DFT results

DFT (r2SCAN) predicts that a Mn4Pr3Sn4(011) slab [#71] (Pr-terminated, with Mn and Sn beneath) (remark: 4f moments left out) has a site-projected magnetic moment of the outermost Mn atoms of 4.15 μ_B.

r2SCAN+U predicts that the (10-11) surface of 9R-BaMnO3 [R-3m] (ending in half a plane of BaO over Ba) has a site-projected magnetic moment of the outermost Mn atoms of 2.48 μ_B.

r2SCAN+rVV10 gives a GdGeKS4(10-4) slab [#4] (terminated by K (out of K2Gd2), with S, a half-occupied layer of K2Gd2, Ge, 3 S, S, 3 S, Ge, KGd2 (out of K2Gd2) and Ge beneath) a site-projected magnetic moment of the outermost Gd atoms of 6.95 μ_B.

DFT (r2SCAN) predicts that a MnPd2(013) slab [#62] (MnPd2-terminated, with MnPd2 beneath) has a site-projected magnetic moment of the outermost Mn atoms of 4.27 μ_B.